First-principles data

bixbyite indium oxide (Ia-3), C–Ti defect pair (C(O)–Ti(In)), charge +2, spin 1/2, on the In site with 6 O at a mean 2.19 Å, about C1 symmetry, nucleus: In with 5 O at 2.12 to 2.16 Å, 3.46 Å from the atom with the most spin by DD-PBE0 on HSE06 geometries (remark: the isotropic part lacks core polarization) -> A_iso(¹¹⁵In) 40.7 MHz, axial component of the ¹¹⁵In hyperfine tensor, (A∥ − a_iso)/2 3.09 MHz